crystal, space group, system, functional, volume [Å³ per atom]
V₂AlC MAX phase, P6₃/mmc, -0.5% biaxial strain in the (10-10) plane, optPBE-vdW, 12.0
Ge2 La1 Mg1 Zn2, P-3m1, -, SevenNet-l3i5 (machine-learned potential), 20.1